Calculated properties

- GeC3O8 in C2, Sb substituting for C (site 2 of 2), 1 in 6: PBEsol+D3(BJ) (remark: doubtful: it includes the strain energy of another functional's geometry) energy of substitution -0.12 eV
- Ta2SiGe in Imm2, no. 44, antimony substitutional on silicon (Sb_Si), 1/8 substitution: r2SCAN energy of substitution 1.40 eV